Computed values

[PET-MAD-S 1.6 (machine-learned potential)] PtSiSb in Pbca, neutral Si vacancy, 24-atom cell, from the pure elements: defect formation enthalpy ΔH_f = 1.8 eV
[DFT-PBEsol] Ru2TaHf3 in P4/mmm, neutral ruthenium-on-tantalum antisite defect (RuTa), supercell size: 24 atoms, reference: pure elements: defect formation enthalpy ΔH_f = -0.7 eV
[DFT-HSE06] Li3ClI2 in Imm2, neutral Cl vacancy, 30-atom cell, from the pure elements: defect formation enthalpy ΔH_f = 4.8 eV
[DFT-PBEsol] InIrO4 in P2_1/c, neutral indium-on-iridium antisite defect (InIr), supercell size: 24 atoms, reference: pure elements: defect formation enthalpy ΔH_f = -0.2 eV
[DFT (LDA)] IrSc3O6 in R-3, neutral iridium vacancy (VIr) (site 1 of 2), supercell size: 40 atoms, reference: pure elements (remark: doubtful: it includes the strain energy of another functional's geometry): defect formation enthalpy ΔH_f = 2.0 eV
[DFT-PBEsol] AlGa5N6 in Pm, neutral gallium vacancy (VGa) (site 5 of 5), supercell size: 24 atoms, reference: pure elements (remark: doubtful): defect formation enthalpy ΔH_f = 7.3 eV
[MACE-MPA-0 (machine-learned potential)] CoCr2B2 in P4/mbm, neutral boron vacancy (VB), supercell size: 40 atoms, reference: pure elements: defect formation enthalpy ΔH_f = 2.3 eV
[DFT-HSE06] YGe2TaO8 in I-4, neutral O vacancy (site 1 of 2), 24-atom cell, from the pure elements: defect formation enthalpy ΔH_f = 3.9 eV
[WC] Ni2Se3S, neutral nickel-on-selenium antisite defect (NiSe) (site 3 of 3) in a sheet, supercell size: 36 atoms, reference: pure elements (remark: doubtful: it includes the strain energy of another functional's geometry): defect formation enthalpy ΔH_f = 1.9 eV
[r2SCAN+SOC] LiReO3 in R3c, neutral Li-on-Re antisite, 40-atom cell, from the pure elements (remark: doubtful: it includes the strain energy of another functional's geometry): defect formation enthalpy ΔH_f = -2.2 eV
[DFT-PBEsol] SnPt5Sb in P4/mmm, neutral platinum vacancy (VPt) (10-fold site), supercell size: 28 atoms, reference: pure elements: defect formation enthalpy ΔH_f = 0.8 eV
[DFT-PBEsol] SnIn3 in P4/mmm, neutral tin vacancy (VSn), supercell size: 32 atoms, chemical potential limit: In-rich (remark: doubtful): defect formation enthalpy ΔH_f = 0.4 eV
[DFT-PBEsol] GaIn9Mg2 in P4/mmm, neutral interstitial magnesium (Mg_i), supercell size: 24 atoms, reference: pure elements: defect formation enthalpy ΔH_f = 0.1 eV
[SevenNet-0 (machine-learned potential)] PtNaRbF6 in P312, neutral interstitial hydrogen atom (H_i), supercell size: 27 atoms, reference: pure elements: defect formation enthalpy ΔH_f = -0.8 eV
[DFT-r2SCAN] Ti2HfBa3O9 in P-3m1, neutral titanium vacancy (VTi), supercell size: 30 atoms, reference: pure elements: defect formation enthalpy ΔH_f = 16.1 eV
[DFT-r2SCAN] Al5PtCo2Ir2 in C2/m, neutral platinum-on-iridium antisite defect (PtIr), supercell size: 30 atoms, reference: pure elements: defect formation enthalpy ΔH_f = 0.0 eV